Simulation summary

[LAK on r2SCAN geometries] a-GaZnO (Ga:Zn = 2:1), O atom (bonded to 2 Ga and 1 Zn; 2.82 Å from the defect) at interstitial H (charge -1; as H on metal; nearest metals Ga at 1.6 Å, Zn at 1.8 Å, Ga at 3.0 Å, Ga at 3.1 Å and Ga at 3.2 Å) (remark: such values missed their lab check; a learned potential made the glass; usually not the lowest form at this charge; includes a lasting rearrangement of the glass): C_Q (e²qQ/h) of ¹⁷O = 5.17 MHz
[r²SCAN] amorphous Ga-Zn oxide (Ga:Zn = 5:1), O atom (bonded to 3 Ga and 1 Zn; 2.72 Å from the defect) at an O vacancy holding one H (charge -1; as H on metal; the missing O was bonded to 3 Ga; nearest metals Ga at 1.6 Å, Ga at 1.7 Å, Ga at 2.2 Å, Ga at 3.2 Å and Ga at 3.3 Å) (remark: such values missed their lab check; a learned potential made the glass; metals trap two of the electrons): C_Q (e²qQ/h) of ¹⁷O = 3.52 MHz, ηQ = 0.70
[LAK on r2SCAN geometries] non-crystalline Ga2O3, O atom (bonded to 3 Ga; 2.55 Å from the defect) at interstitial H (charge -1; as H on metal; nearest metals Ga at 1.6 Å, Ga at 1.9 Å, Ga at 2.9 Å, Ga at 3.0 Å and Ga at 3.4 Å) (remark: such values missed their lab check; a learned potential made the glass; usually not the lowest form at this charge; includes a lasting rearrangement of the glass): C_Q (e²qQ/h) of ¹⁷O = 5.41 MHz
[r²SCAN] a-InZnO (In:Zn = 1:2), O atom (bonded to 4 Zn at 1.93 to 2.00 Å), quenched sample no. 6, free of defects (remark: such values missed their lab check; a learned potential made the glass): C_Q (e²qQ/h) of ¹⁷O = 2.44 MHz, ηQ = 0.53
[r²SCAN] amorphous In-Zn oxide (In:Zn = 1:3), O atom (neighbours Zn at 1.90 Å (which has 4 O), Zn at 2.02 Å (4 O), Zn at 2.04 Å (4 O), In at 2.07 Å (5 O); 2.38 Å from the defect) at an O vacancy (charge +2; the missing O was bonded to 2 In and 2 Zn; nearest metals Zn at 2.3 Å, Zn at 2.4 Å, In at 2.5 Å, In at 2.6 Å and Zn at 2.9 Å) (remark: such values missed their lab check; a learned potential made the glass): C_Q (e²qQ/h) of ¹⁷O = -2.05 MHz, ηQ = 0.47
[r²SCAN] amorphous In-Zn oxide (In:Zn = 5:1), O atom (bonded to 4 In; 2.62 Å from the defect) at an O vacancy holding two H (charge 0; as two H on metals; the missing O was bonded to 2 In and 1 Zn; nearest metals Zn at 1.9 Å, In at 2.2 Å, In at 2.4 Å, Zn at 3.2 Å and In at 3.4 Å) (remark: such values missed their lab check; a learned potential made the glass; the structure isn't a minimum in HSE06): C_Q (e²qQ/h) of ¹⁷O = 3.19 MHz, ηQ = 0.40
[r²SCAN] amorphous InGaZnO_x (In/Ga/Zn molar ratio 1/1/2), O atom (of a hydroxyl; neighbours Ga at 1.87 Å (which has 4 O), In at 2.16 Å (5 O); H at 1.006 Å; 1.01 Å from the defect) at interstitial H (charge +1; as a hydroxyl; nearest metals Ga at 2.5 Å, Zn at 2.6 Å, Ga at 2.7 Å, In at 2.7 Å and In at 2.8 Å) (remark: such values missed their lab check; a learned potential made the glass; includes a lasting rearrangement of the glass): C_Q (e²qQ/h) of ¹⁷O = 5.67 MHz, ηQ = 0.40
[HSE06 on r2SCAN geometries] a-InZnO (In:Zn = 2:1), O atom (bonded to 4 In; 3.22 Å from the defect) at interstitial H (charge -1; as a hydroxyl; nearest metals Zn at 2.5 Å, In at 2.5 Å, Zn at 2.5 Å, In at 2.9 Å and Zn at 3.1 Å) (remark: such values missed their lab check; a learned potential made the glass; it may ionize in a larger cell; metals trap two of the electrons, and in HSE06 such forms are almost never as stable as charge +1): C_Q (e²qQ/h) of ¹⁷O = -2.68 MHz
[HSE06 on r2SCAN geometries] a-GaZnO (Ga:Zn = 1:1), O atom (bonded to 1 Ga and 3 Zn; 3.27 Å from the defect) at an O vacancy (charge 0; the missing O was bonded to 2 Ga and 1 Zn; nearest metals Ga at 1.4 Å, Zn at 1.8 Å, Ga at 2.0 Å, Zn at 3.1 Å and Zn at 3.2 Å) (remark: such values missed their lab check; a learned potential made the glass): C_Q (e²qQ/h) of ¹⁷O = -3.73 MHz
[LAK on r2SCAN geometries] amorphous In-Zn oxide (In:Zn = 1:5), O atom (bonded to 4 Zn; 3.43 Å from the defect) at interstitial H (charge -1; as H on metal; nearest metals Zn at 1.7 Å, Zn at 1.7 Å, Zn at 1.7 Å, Zn at 3.3 Å and Zn at 3.4 Å) (remark: such values missed their lab check; a learned potential made the glass; usually not the lowest form at this charge): C_Q (e²qQ/h) of ¹⁷O = -4.40 MHz
[HSE06 on r2SCAN geometries] amorphous InGaZnO_x (In/Ga/Zn molar ratio 4/1/1), O atom (bonded to 2 In and 1 Ga; 3.05 Å from the defect) at an O vacancy (charge 0; the missing O was bonded to 3 In; nearest metals In at 1.7 Å, In at 2.1 Å, In at 2.5 Å, In at 3.1 Å and In at 3.1 Å) (remark: such values missed their lab check; a learned potential made the glass; it may ionize in a larger cell): C_Q (e²qQ/h) of ¹⁷O = 6.36 MHz
[r²SCAN] a-InGaO (In:Ga = 3:1), O atom (bonded to 4 In; 3.36 Å from the defect) at two interstitial H from a split H2 (charge 0; as one H on metal and a hydroxyl; the metals nearest to either H are In at 1.9 Å, In at 2.4 Å, Ga at 2.4 Å, In at 2.5 Å and In at 2.9 Å) (remark: such values missed their lab check; a learned potential made the glass; the sign means little, as η is near 1): C_Q (e²qQ/h) of ¹⁷O = -2.11 MHz, ηQ = 0.95